Simulation summary

Formula & Symmetry & Method & net spin moment [μ_B/atom] \\
\hline
CsPoF5 & P4mm & DFT (PBEsol) & 0.00 \\
Heusler LuPt$_2$In & - & DFT (r2SCAN) & 0.00 \\
CaNb$_2$S$_4$ & Pbcm, orthorhombic & DFT (r2SCAN) & 0.00 \\
RaPdAs & P6$_3$/mmc, hexagonal & DFT (r2SCAN) & 0.00 \\